DFT results

1. InGaZnO4 [P2/m], W on In's site next to a vacancy of In, Ga and Zn ordered in rows, charge +2, spin 1, on the In site with 6 O at a mean 2.19 Å and the In site with 6 O at a mean 2.19 Å, about C2 symmetry, nucleus: In with 6 O at 2.13 to 2.21 Å, 2.19 Å from the atom with the most spin: r2SCAN on HSE06 geometries (remark: the isotropic part lacks core polarization) A_iso(¹¹⁵In) -95.9 MHz, axial hyperfine parameter b for indium-115 (with A∥ = a + 2b) 1.29 MHz
2. bixbyite In2O3 [Ia-3], Fe on In's site, charge +2, spin 3/2, on the In site with 6 O at a mean 2.18 Å, about S6 symmetry, nucleus: In with 6 O at 2.10 to 2.33 Å, 3.33 Å from the atom with the most spin, mean of 6 alike: PBEsol on HSE06 geometries (remark: the isotropic part lacks core polarization) A_iso(¹¹⁵In) 12.9 MHz, axial hyperfine parameter b for indium-115 (with A∥ = a + 2b) 2.16 MHz